{"formula": "InCrS3", "case": "P-on-S substitution (next to 1 Cr and 2 In) in a sheet, 1 of 12 replaced", "xc": "r2SCAN meta-GGA", "remark": "doubtful: the cells may differ in a second way, such as a distortion that only some of them made, so their differences needn't come from the stated change", "lattice constant a [Å]": 3.647, "lattice constant b [Å]": 6.370, "thickness between the outermost atoms [Å]": 5.939, "change in the in-plane area per atom [%]": 0.587}
{"formula": "Ba2CrO3F (1 0 0) surface", "sg": "P4/nmm, No. 129", "case": "film thickness 5.9 Å", "xc": "r2SCAN meta-GGA", "highest spin magnetic moment among all atomic sites [μB]": 2.455}
{"formula": "TiW3 (1 1 0) surface", "sg": "Fm-3m, No. 225", "case": "film thickness 11.1 Å", "xc": "r2SCAN meta-GGA", "specific surface energy [J m-2]": 3.04}
{"formula": "Sr2NH", "sg": "R-3m, No. 166", "xc": "sX-LDA", "calculated minimum direct band gap [eV]": 2.318}
{"formula": "SrLaPt2As2 (11-20) surface", "sg": "P-3m1, No. 164", "case": "film thickness 4.3 Å", "xc": "BEEF-vdW", "remark": "doubtful: it includes the strain energy of another functional's geometry", "specific surface energy [J m-2]": 0.91}
{"formula": "InGeGaTe3", "sg": "Fmm2, No. 42", "xc": "HISS", "DOS near EF (about ±0.4 eV) [states/eV per atom]": 0.266}
{"formula": "Pt2In3Ga", "sg": "Pn-3m, No. 224", "xc": "r2SCAN meta-GGA", "volume [A^3/atom]": 20.9}
{"formula": "Mg2NiAg", "sg": "P4/mmm", "case": "(110) surface, 10.8 Å film", "xc": "DFT (PBEsol)", "specific surface energy [J m-2]": 1.16}
{"formula": "NaSrBi", "case": "film with its surfaces parallel to the (10-10) planes, film thickness ~7 Å, plane indexed on the ordered lattice", "xc": "HISS+SOC", "calculated minimum direct band gap [eV]": 0.339}
{"formula": "Ti8Cd2CuAg", "sg": "Pmm2, No. 25", "xc": "PET-OMat-S (machine-learned potential)", "remark": "doubtful: it relaxed to a cell whose proportions differ from the given one's by over 8%", "polycrystalline transverse sound velocity [km/s]": 2.369, "Debye temperature from elastic wave velocities [K]": 305.7}
{"formula": "LiBC4N4", "sg": "P-43m, No. 215", "xc": "HSE06 hybrid DFT", "calculated widest DOS gap near the Fermi level EF [eV]": 8.031, "calculated energy of the lowest unoccupied state relative to the highest occupied state [eV]": 8.031}
{"formula": "NbVInC", "sg": "P-3m1", "xc": "DFT (PBEsol)", "DOS near EF (about ±0.4 eV) [states/eV per atom]": 0.581, "GH [GPa]": 100.4, "E_VRH [GPa]": 249.0, "elastic stiffness constant C11 [GPa]": 284.3, "elastic stiffness constant C12 [GPa]": 68.71, "elastic stiffness constant C13 [GPa]": 114.6}
{"formula": "Ge15C", "sg": "P1, No. 1", "xc": "TPSS", "DOS near EF (about ±0.4 eV) [states/eV per atom]": 0.076}
{"formula": "ZrTiNi2Ge2", "sg": "R3m, No. 160", "xc": "MACE-MPA-0 (machine-learned potential)", "remark": "without LO-TO splitting", "highest optical phonon frequency at Γ [cm-1]": 256}
{"formula": "VNi14Ge", "sg": "P4/mmm, No. 123", "xc": "r2SCAN meta-GGA", "remark": "doubtful", "lattice constant a [Å]": 4.966, "c-axis lattice parameter [Å]": 6.978}
{"formula": "Ru3Co3Ge2Si4", "sg": "Amm2, No. 38", "case": "neutral antisite Co on the Ru sublattice (next to 4 Co, 2 Ge, 2 Ru and 6 Si), supercell of 36 atoms", "xc": "r2SCAN meta-GGA", "average outward relaxation of the first-neighbor shell around the defect [Å]": -0.037, "largest atomic shift in the host crystal [Å]": 0.063}
{"formula": "rhombohedral BaBiO3", "xc": "HSE06 hybrid DFT", "calculated widest DOS gap near the Fermi level EF [eV]": 1.026, "calculated energy of the lowest unoccupied state relative to the highest occupied state [eV]": 1.026}
{"formula": "Co16Ni2P9", "sg": "P1, No. 1", "case": "pair in the far arrangement", "xc": "DFT-LDA", "DOS near EF (about ±0.4 eV) [states/eV per atom]": 1.002, "spin polarization ratio near the Fermi energy [%]": -33.16, "total spin magnetic moment of the cell [μB]": 6.301, "highest spin magnetic moment among all atomic sites [μB]": 0.857}
{"formula": "Pt12AgZn3", "sg": "P4/mmm", "case": "neutral Zn vacancy (site 2 of 2), 32-atom cell, from the pure elements", "xc": "SevenNet-l3i5 (machine-learned potential)", "formation enthalpy [eV]": 1.98}
{"formula": "Ti6Ga2C", "sg": "Fm-3m, No. 225", "case": "Al-on-Ga substitution, 1 of 8 replaced", "xc": "DFT (PBEsol)", "remark": "doubtful: the average over energy may be far from the value at the Fermi level itself, and can even change the other way", "spin polarization ratio near the Fermi energy [%]": -3.22}
{"formula": "CaGa2O4", "sg": "Fd-3m", "case": "Na substituting for Ca, 1 in 4", "xc": "r2SCAN+D3(BJ)-ATM", "total spin magnetic moment of the cell [μB]": 1, "highest spin magnetic moment among all atomic sites [μB]": 0.210}
{"formula": "Mg4YPt2", "sg": "P42/mnm", "case": "(001) surface, 11.1 Å film", "xc": "r2SCAN meta-GGA", "workfunction [eV]": 3.84}
{"formula": "Cu4Al7NiO16", "sg": "P2/m", "case": "far pair", "xc": "r2SCAN meta-GGA", "remark": "doubtful", "minimum Ni–Ni separation [Å]": 5.657}
{"formula": "HfTa2Te6", "sg": "C2/m, No. 12", "case": "2D form, thickness of 2 layers", "xc": "HSE06+D3(BJ)", "workfunction [eV]": 4.79}